Computed values

r²SCAN predicts that RuIr4 (I4/m) has a N(EF) with SOC of 0.85 per eV per atom and an E_coh (SOC) of 6.37 eV atom⁻¹.